DFT results

Task: estimate the vdW-DF-cx result for HfTi5C3N3 (Cm) (+2.4% biaxial strain in the (100) plane).
Answer: calculated VBM–CBM gap 0.0 eV

Task: estimate the PBE+D3 result for MgTl₂N₂ (R-3m, #166).
Answer: formation energy from the elements 0.2 eV/atom

Task: estimate the DFT (PBE) result for an atomically thin sheet of BiSbS₃ (lattice fixed to that of BiSbSe₃) (remark: doubtful).
Answer: ionization energy 6.3 eV

Task: estimate the DFT (PBE) result for As₂SiO₅ (Cmc2₁, #36) (lattice fixed to that of Sb₂SiO₅) (remark: doubtful).
Answer: average distance from the As site to its 5 nearest neighbors 2.232 Å

Task: estimate the PBE+D3 result for indium gallium zinc oxide (R3m, #160) (+1.6% (0001) biaxial strain) (remark: doubtful).
Answer: mh* (harmonic average over directions) 1.004 m_e

Q: What does EAM (force field) give for 2H-metallic silver (uniaxial [0001] strain of -1%)?
A: The strain energy Es is 0.762 meV/atom and the σ (uniaxial, tension positive) is -1.411 GPa.

Task: estimate the AM05 result for PdNi (P-6m2, #187).
Answer: net magnetic moment μ 0.5 μ_B/atom

Task: estimate the DFT (PBEsol) result for CoMo₂ (Fmmm, #69).
Answer: bulk elastic modulus 278 GPa

Q: What does rev-vdW-DF2 give for YGa₅N₆ (C2/m, #12)?
A: The electron band mass is 0.12 m_e.

Q: What does r2SCAN meta-GGA give for cubic perovskite calcium metastannate?
A: The lowest optical phonon frequency at Γ (imaginary shown as negative) is -121.9 cm^-1.

Q: What does PBE+D3(BJ) give for V3S4Se2 (P-3m1) (+1.5% uniaxial strain along [11-20], other dimensions held) (remark: doubtful)?
A: The DOS within ~0.2 eV of EF is 0.633 states/eV per atom.

Q: What does MS2 give for WMo₃S₄Te₄ (Pm, #6) (-1.5% (001) biaxial strain) (remark: doubtful)?
A: The electron band mass is 0.57 m_e.